Calculated properties

| Compound | Symmetry | Theory | Vibrational free energy (50 K) [meV/atom] | Vibrational free energy (100 K) [meV/atom] | Vibrational free energy (200 K) [meV/atom] | Vibrational free energy (298 K) [meV/atom] | Vibrational free energy (600 K) [meV/atom] | Vibrational free energy (1000 K) [meV/atom] |
|---|---|---|---|---|---|---|---|---|
| HfRuIrGa | F-43m | r2SCAN | 30 | 26 | 8 | -21 | -154 | -389 |
| triclinic BaLaMnNbO₆ | P1 | r2SCAN+U | 54 | 52 | 40 | 19 | -83 | -275 |
| rhombohedral La₂CuRhO₆ | R3̄ | r2SCAN | 54 | 51 | 39 | 19 | -83 | -274 |
| garnet-type Co₃Al₂Si₃O₁₂ | - | r2SCAN+U | 86 | 85 | 79 | 66 | -4 | -150 |